Simulation summary

Formula; Case; Method; Remark; E − E(AbbA BaaB) [meV per unit cell]; Vertical distance between the nearest atomic planes of adjacent layers [angstrom]
a bilayer of GaSe-type In2SSe (S-In-In-Se from the bottom) on GaSe-type In2SSe (Se-In-In-S from the bottom) with its upper layer shifted 1/6 of the cell's long diagonal from AbbA AccA stacking; sites lettered from the bottom, anions in capitals, AbbA BaaB is at 1/3; r²SCAN+rVV10; not checked against measurements; 62.53; 3.436